Computed values

r²SCAN+rVV10 run on tetragonal (P42/nmc) Hf0.5Zr0.5O2:In with In at a cation-site fraction of 12.5% and compensating V_O at an O-site fraction of 3.12%, no applied stress, one SQS realization with cell contents Hf14Zr14In4O62 (remark: the cell is held, and may deform if free) finished: Z*(In), mean = 3.56 e, Z*(Hf), mean = 5.25 e, Z*(Zr), mean = 5.35 e, Z*(O), mean = -2.62 e
harmonic transition-state theory on rev-vdW-DF2 run on the reaction Al(CH3)3* → Al(CH3)2* + CH3* on Al/Co-terminated CoAl(110) (remark: this method missed its lab check on barriers; it probably has a faster way to split; DFT didn't follow the whole path) finished: log10 of the forward rate coefficient in s⁻¹ at 200 °C = 11.9, log10 of the forward rate coefficient in s⁻¹ at 300 °C = 12.0, log10 of the forward rate coefficient in s⁻¹ at 400 °C = 12.0, log₁₀(k_−1/s⁻¹), reverse step, per site with θ = 1 for each reacting adsorbate, T = 300 °C = 5.1, log10 of the reactive sticking probability at 300 °C = 0.0
PBEsol + Landauer transport run on B at the Σ9 (221)[1-10] symmetric tilt boundary in body-centred cubic Mo, interstitial site, solute coverage 3.36 atoms/nm² (remark: the same calculation in r2SCAN missed its lab check on pure metals' clean boundaries; the solute changed the boundary's structure; may not be converged) finished: increase in resistance-area product over the clean boundary = 0.155 fΩ m², areal resistance = 1.00 fΩ m², average probability of electron reflection = 55.4 %, G/A (Landauer) = 0.5532 ×10¹⁵ S/m²
CCSD(T)//PBE0-D3(BJ) run on the gas-phase reaction SiPh(OMe)3 → SiHPh(OMe)2 + HCHO (remark: not checked against measurements) finished: enthalpy of activation, ΔH‡, at T = 298 K for one step = 313.9 kJ/mol
HSE06 ΔSCF on r²SCAN+rVV10 geometries run on α-cristobalite SiO2(101) with 4.9 single silanols per nm², O atom (in Cl2HMoOS; bonded to Mo) of the adsorbed product of the step O-MoOCl3* + H2S → O-MoOCl2(SH)* + HCl (earlier: MoOCl4 binds at O-H and loses Cl as HCl), coverage 0.61 per nm² (remark: its lab check passed, but had no case like this; the product may have lower forms) finished: O 1s core-electron binding energy (CEBE) from the adsorbate-free substrate's vacuum level on a scale anchored to one measured line = 538.05 eV, XPS chemical shift of O 1s from the substrate component = 0.10 eV
r²SCAN run on PtAl (space group P213), free-standing 0.8 nm diameter [110] nanowire, 24 atoms per repeat, as Al12Pt12, 300 K, current along the wire (remark: not checked against measurements) finished: ballistic quantum conductance at ΔEF = -0.2 eV = 3.23 G₀, ballistic quantum conductance at ΔEF = -0.1 eV = 2.29 G₀, ballistic quantum conductance at ΔEF = +0.1 eV = 2.32 G₀, ballistic quantum conductance at ΔEF = +0.2 eV = 2.27 G₀
PBEsol ΔSCF on r²SCAN geometries run on W(110)/a-Al2O3/W(110) MIM structure with 6.2 added oxygen atoms per nm², Al atom (bonded to 3 O at 1.79 to 1.93 Å and 2 W at 2.62 to 2.73 Å; 2.1 Å into the amorphous Al2O3 from the electrode's outer plane) in a stack (remark: atoms' shifts narrowly missed their lab check; one small model of the interface; the stack has a lower, rebuilt form; the oxide's binding energies are probably too high) finished: Fermi-level-referenced Al 2p binding energy (calibrated with one measured line) = 73.98 eV
r²SCAN run on non-crystalline In2O3, In atom (neighbours O at 2.05, 2.15, 2.15, 2.16 and 2.33 Å; nearest metal In at 3.16 Å; 2.83 Å from the defect) at an O vacancy (charge +2; the missing O was bonded to 3 In; nearest metals In at 2.5 Å, In at 2.7 Å, In at 2.8 Å, In at 2.9 Å and In at 3.6 Å) (remark: such values missed their lab check, which had only other elements; a learned potential made the glass) finished: ¹¹⁵In NMR quadrupolar coupling parameter C_Q = 382 MHz, EFG asymmetry parameter η = 0.50
HSE06 on r²SCAN geometries run on amorphous In-Zn-O with In:Zn = 1:2, O atom (neighbours Zn at 1.89 Å (which has 4 O), In at 2.04 Å (5 O), In at 2.17 Å (5 O); 2.78 Å from the defect) at an O vacancy (charge +1; the missing O was bonded to 3 In and 2 Zn; nearest metals Zn at 1.8 Å, In at 2.2 Å, In at 2.4 Å, Zn at 2.5 Å and In at 2.7 Å) (remark: not checked against measurements; a learned potential made the glass; it may ionize in a larger cell; this form is never the stable one in HSE06) finished: ¹⁷O isotropic hyperfine coupling constant = -28.1 MHz, ¹⁷O hyperfine principal value (smallest in magnitude) = -20.9 MHz, ¹⁷O hyperfine coupling Ayy (intermediate-magnitude principal value) = -21.2 MHz, ¹⁷O HFC tensor principal value of greatest magnitude = -42.1 MHz
LAK on r²SCAN geometries run on amorphous InGaZnO4 of low density (4.75 g/cm³), Ga atom (with a share of the trapped electrons; neighbours O at 1.94, 1.97 and 1.98 Å; nearest metal Zn at 2.55 Å; 1.5 Å from the defect) at an O vacancy (charge 0; the missing O was bonded to 1 Ga and 2 Zn; nearest metals Ga at 1.5 Å, Zn at 1.7 Å, Zn at 2.8 Å, In at 3.1 Å and Ga at 3.6 Å) (remark: such values missed their lab check; a learned potential made the glass) finished: ⁷¹Ga C_Q = -26.2 MHz, EFG asymmetry parameter η = 0.58
ωB97M-V//r²SCAN+rVV10 run on AlCl3 on aminated m-HfO2(001) with 3.8 nm⁻² of bridging NH2 and 3.8 nm⁻² of bridging OH, 0.95 intact molecules per nm² (remark: not checked against measurements; counts from the monomer, though the vapour can be largely dimers; the surface is metastable, as it has a lower form) finished: adsorption energy E_ads (negative = exothermic) = -2.66 eV
ωB97X-D3(BJ) run on gaseous MoMe(CO)3, name: tricarbonyl(methyl)molybdenum finished: q_Hirshfeld(Mo) = 0.47 e, Hirshfeld charge of the methyl ligand = -0.17 e, Hirshfeld charge on each CO ligand = -0.10 e, Hirshfeld Nα − Nβ for the Mo atom = 0.40, Hirshfeld spin population on the methyl ligand = 0.16, Hirshfeld spin density on each carbonyl ligand = 0.15
r²SCAN run on the fcc Cu(001) / Al-terminated CsCl-type NiAl(001) junction, listed from the bottom up, matched at 5:4 surface cells, strained by up to 0.7%, each crystal's close-packed rows turned from the last one's by 27° (remark: an idealized interface) finished: Bader charge per area on the lower Cu (positive = electron loss) = -6.2 e/nm², net Bader charge per unit area of the upper NiAl = 6.2 e/nm²
PBEsol ΔSCF on r²SCAN+rVV10 geometries run on hydroxylated wurtzite ZnO(0001) with a bridging OH density of 5.6 × 10¹⁴ cm⁻², C atom (bonded to 3 H and C) of intact adsorbed EtOH, at a coverage of 0.92/nm² (remark: not checked against measurements; the slab has an unscreened polarization field; at best metastable, as a reacted form is lower; a bond of the surface opens) finished: core-level C 1s binding-energy shift (relative to C bonded to 3 H and C in gaseous EtOH) = -2.14 eV
r²SCAN+rVV10//rev-vdW-DF2 run on loss of H from the side group of cyclo[C(CH(CH3)2)CHCHC(CH3)(O)CHCH]* to the surface, giving cyclo[C(C(CH3)2)CHCHC(CH3)(O)CHCH]* + H*, on Ru(10-11) (remark: the same calculation in rev-vdW-DF2 missed its lab check) finished: reaction barrier measured from the adsorbed reactant = 0.09 eV
r²SCAN run on coincidence interface of Ir(111) with Ta-terminated WC-type TaN(0001), coincidence-site match of 16:13 surface cells, θ = 13.9°, TaN strain 2.7%, 2.7% (remark: an idealized interface) finished: lowest formation energy of an interfacial Ir vacancy (against bulk Ir) = 1.15 eV, lowest formation energy of an interfacial Ir interstitial (against bulk Ir) = 4.11 eV
r²SCAN run on interstitial hydrogen near the interface of a pseudomorphic Si0.5Ge0.5 layer on Si(001), depth 7.4 Å in Si0.5Ge0.5 from interface 1, 1 Ge + 1 Si neighbours for q = +1, 1 Si for q = -1 (remark: one site in one model; the same calculation in HSE06 missed its lab check) finished: disproportionation energy U_eff for 2 D^q → D^(q+1) + D^(q−1), q = 0 = -0.44 eV
r²SCAN run on Cu_Nb in a-Ni60Nb40, mean of the per-site values (remark: a learned potential made the glass) finished: QB(Cu) = -0.24 e, Bader volume of Cu = 13.8 Å³, m_Cu = 0.0 μ_B, distance between Cu and the closest atom = 2.56 Å
r²SCAN-D4//ωB97X-D3(BJ) run on reaction MoF2(OH)(g) + e⁻ → MoF2⁺(g) + OH⁻(g) + e⁻ (remark: not checked against measurements) finished: thermochemical threshold at 0 K = 11.67 eV
r²SCAN+rVV10 run on 180° domain wall on the (21-30) plane in wurtzite CdSe, IDB* wall with one kink per 2.5 unit cells, moving by kink propagation, +3% biaxial strain in the basal plane finished: mean Cd bond length in the bulk-like region of a domain = 2.673 Å, mean Cd bond length at the domain wall = 2.678 Å, mean Cd bond length at the transition state for domain-wall motion = 2.693 Å
HSE06 (partly with r²SCAN force constants) + T-matrix and Boltzmann transport run on zinc-blende aluminum phosphide (space group F-43m), Be(Al), charge state -1, free-carrier scattering neglected, defect concentration 1 × 10²⁰ cm⁻³ (remark: the same calculation in r2SCAN missed its lab check on dopants that give free carriers; the defect's scattering is probably a little low) finished: average rate of phonon scattering by defects at 1 THz = 0.018 ns⁻¹, average rate of phonon scattering by defects at 1.5 THz = 0.10 ns⁻¹, average rate of phonon scattering by defects at 2 THz = 0.38 ns⁻¹, average rate of phonon scattering by defects at 3 THz = 2.9 ns⁻¹, average rate of phonon scattering by defects at 4 THz = 16 ns⁻¹, average rate of phonon scattering by defects at 6 THz = 61 ns⁻¹
optB88-vdW//rev-vdW-DF2 run on reaction Cu(acac)2* + O* → Cu(acac)* + CH3C(O)2CHC(CH3)O* on Cu(111), acac: acetylacetonate (remark: the same calculation in rev-vdW-DF2 missed its lab check; the saddle is only one stage's, and another may be higher; DFT didn't follow the whole path) finished: activation barrier from reactants adsorbed at infinite separation = 0.85 eV
r²SCAN run on amorphous Ga-Zn-O with Ga:Zn = 1:5, Zn atom (with a share of the trapped electrons; neighbours O at 1.89, 2.00 and 2.20 Å; nearest metal Ga at 2.35 Å; 4.73 Å from the defect) at interstitial H (charge -1; as a hydroxyl; nearest metals Zn at 2.4 Å, Zn at 2.4 Å, Zn at 2.4 Å, Ga at 2.9 Å and Zn at 2.9 Å) (remark: such values missed their lab check; a learned potential made the glass; metals trap two of the electrons, and in HSE06 such forms are almost never as stable as charge +1) finished: nuclear quadrupole coupling constant C_Q of ⁶⁷Zn = -27.3 MHz, EFG asymmetry parameter η = 0.73
r²SCAN run on beta-silicon nitride (space group P63/m), Vac(N)–Mg(Si) complex, N site surrounded by 3 Si atoms averaging 1.73 Å away, m_tot(q = +1) = 0 μB, m_tot(q = 0) = 1 μB (remark: one charge is never the lowest (negative U)) finished: mass-weighted atomic displacement between the relaxed +1 and 0 charge states = 3.88 amu^½ Å, largest shift in atomic position between the relaxed +1 and 0 charge states = 0.49 Å
RPBE on rescaled r²SCAN geometries run on NiSi2 (space group Fm-3m), free-standing 1.79 nm thick (100) film, 13 atomic layers, both faces Si-terminated, 300 K, current along [001] (remark: not checked against measurements) finished: ballistic Landauer conductance per unit width at μ − EF = -0.2 eV = 15.2 G₀/nm, ballistic Landauer conductance per unit width at μ − EF = -0.1 eV = 15.6 G₀/nm, ballistic Landauer conductance per unit width at μ − EF = +0.1 eV = 15.7 G₀/nm, ballistic Landauer conductance per unit width at μ − EF = +0.2 eV = 15.1 G₀/nm
PBEsol ΔSCF on r²SCAN+rVV10 geometries run on bare anatase TiO2(101), surface Ti atom (bonded to 5 O; 0.9 Å below the surface's top heavy atom; one of 6 alike) (remark: its calibration, in a metal, may not carry over; less sure for a transition metal in a compound) finished: binding energy Eb of the titanium 2p3/2 level with respect to the vacuum level on a scale anchored to one measured peak = 462.86 eV
r²SCAN ΔSCF on r²SCAN+rVV10 geometries run on clean (10-10) surface of GaN, Cl atom (bonded to Ga of the surface) of the adsorbed product of the step HfCl4 → HfCl3* + Cl*, at a coverage of 1.01/nm² (remark: its lab check passed, but had no case like this; the product may have lower forms) finished: Cl 2p3/2 core-electron binding energy (CEBE) from the adsorbate-free substrate's vacuum level on a scale anchored to one measured line = 203.08 eV
HSE06 ΔSCF on r²SCAN geometries run on amorphous In-Ga-O with In:Ga = 1:1, Ga atom (neighbours O at 1.79, 1.83, 1.92, 1.99 and 2.12 Å; nearest metal Ga at 2.88 Å; 2.44 Å from the defect) at interstitial H (charge +1; as a hydroxyl; nearest metals Ga at 2.4 Å, In at 2.6 Å, Ga at 2.9 Å, In at 3.0 Å and In at 3.2 Å) (remark: not checked against measurements; a learned potential made the glass; without the cell's charged background, about 0.2 eV higher per unit of positive charge) finished: core-electron binding energy shift ΔCEBE of Ga 2p from the Ga mean in the defect-free film = 0.13 eV
scalar-relativistic MP2 run on K + Ge system (two neutral atoms in free space), lowest electronic state found, head-on collision, vs. center-of-mass energy (remark: not checked against measurements) finished: minimum internuclear distance at a collision energy of 1 eV = 2.172 Å, minimum internuclear distance at a collision energy of 3 eV = 1.978 Å, minimum internuclear distance at a collision energy of 10 eV = 1.621 Å, minimum internuclear distance at a collision energy of 30 eV = 1.319 Å, minimum internuclear distance at a collision energy of 100 eV = 1.014 Å, minimum internuclear distance at a collision energy of 300 eV = 0.746 Å
ωB97M-V/C-PCM//B3LYP-D4 run on reaction of aqueous OH⁻ with Si(SiH3)3-F (a cluster model of Si after halogen etching) that breaks the Si-F bond, explicit solvation by 4 further H2O, 1 mol dm⁻³ etchant, by an associative mechanism (remark: this method missed its lab check; the change with temperature is unreliable) finished: log₁₀(k_TST/s⁻¹) per bond (80 °C, [etchant] = 1 M) = 9.1
rev-vdW-DF2 run on gaseous AlC4Cl2H10N, the monomer of Al2(NHtBu)2Cl4, from the crystal with space group P21/c, 2 formula units per primitive cell, hypothetical packing copied from the Ga analogue finished: permanent dipole moment = 2.85 D, lowest harmonic frequency = 20 cm^-1
HSE06-D3(BJ)//r²SCAN+rVV10 run on hydroxylated β-Ga2O3(010) with 5.8 terminal and 5.8 bridging OH/nm², reaction O-H* + InCp → O-In* + CpH (first ligand exchange), slab model with a 1.37 nm² lateral cell (remark: not checked against measurements) finished: adsorption energy of the reactant before it reacts (negative values mean binding) = -0.72 eV, E(separated products) − E(separated reactants) = -0.50 eV, E_rxn at the most stable site found (separated products vs. separated reactants) = -0.56 eV, reaction energy ΔE, separated reactants → adsorbed products (before desorption) = -0.96 eV, ΔE_des of the gaseous product = 0.46 eV